Simulation summary

DFT (r2SCAN) predicts that Li2B2Se5 (space group C2/c) has a high-frequency dielectric constant of 6.51, an ionic dielectric constant of 2.87, a refractive index of 2.55, an optical anisotropy Δn of 0.329, a normal-incidence reflectance below the band gap of 0.191 and an electronic polarizability of 25.9 Å³ per formula unit.
HSE06+SOC gives holes in Mg2TeO5 (space group C2/c) a Seebeck coefficient S at T = 900 K and doping concentration 1e+18 cm⁻³ of 828 μV/K, a Seebeck coefficient S at T = 900 K and doping concentration 1e+19 cm⁻³ of 630 μV/K, a Seebeck coefficient S at T = 900 K and doping concentration 1e+20 cm⁻³ of 431 μV/K and a Seebeck coefficient S at T = 900 K and doping concentration 1e+21 cm⁻³ of 236 μV/K.
DFT (r2SCAN) predicts that MgRuO4 (space group P21/c) (T/K = 600) has a κ_L along a in a single 100 nm grain of 2.8 W/m·K, a b-axis lattice thermal conductivity of a single 100 nm grain of 3.8 W/m·K and a c-axis κ_ph within one 100 nm crystallite of 4.8 W/m·K.
DFT (r2SCAN) gives Ag2InGaS4 (space group I-4) an Ag c-axis RMS displacement at 298 K of 0.184 Å, an rms displacement of Ag perpendicular to c at 298 K of 0.174 Å, an In c-axis RMS displacement at 298 K of 0.116 Å, an rms displacement of In perpendicular to c at 298 K of 0.118 Å, a Ga c-axis RMS displacement at 298 K of 0.108 Å and an rms displacement of Ga perpendicular to c at 298 K of 0.109 Å.
DFT (r2SCAN) predicts that TlAs2O6 (space group P-31m) (T/K = 300) has a cubic anharmonicity of the forces at classical thermal amplitudes as a percentage of the harmonic term of 12, a percent 4-phonon contribution to τ⁻¹ of heat-carrying phonons of 5 and a wave-like tunneling share of κ_L in percent of 6.
DFT (r2SCAN) predicts that LaZn2PN4 (space group I-42m) (remark: signs depend on the cell's orientation) has a piezoelectric strain constant d14 of -2.4 pC/N and a piezoelectric strain constant d36 of -7.1 pC/N.
r2SCAN+rVV10 gives Cs2MnTiSe4 (space group Fddd) (T/K = 300) a 50% thermal conductivity accumulation frequency of 33 1/cm and a 90% thermal conductivity accumulation frequency of 137 1/cm.
r2SCAN+rVV10 predicts that Sr5Al2As6 (space group Pbam) (T/K = 600) has a κ_lat (a axis) of 1.3 W/m·K, a phonon thermal conductivity along b of 1.1 W/m·K and a LTC along the c-axis of 1.8 W/m·K.
DFT (r2SCAN) predicts that CaMgVO4F (space group C2/c) has a static k value of 11.7.
DFT (r2SCAN) predicts that Mg2Ge2As3P (space group C2) (T/K = 600) has a phononic part of the thermal conductivity of 6.5 W/m·K, a κ_L (isotopically pure) of 6.5 W/m·K, a lattice thermal conductivity including grain-boundary scattering (100 nm grains) of 3.6 W/m·K, a lattice thermal diffusivity α_L of 3.8 mm²/s, an isochoric heat capacity per unit volume of 1.69 MJ/(m³ K) and a heat-capacity-weighted mean anharmonic linewidth relative to frequency (%) of 1.9.
DFT (r2SCAN) gives K2AlF5·H2O (space group Cmcm) a formation energy per atom of -2.85 eV per atom.
DFT (r2SCAN) gives Sr2CaO3 (space group P-3m1) (T/K = 600) a κ_L along a in a single 100 nm grain of 2.9 W/m·K, a b-axis lattice thermal conductivity of a single 100 nm grain of 2.9 W/m·K and a c-axis κ_ph within one 100 nm crystallite of 2.5 W/m·K.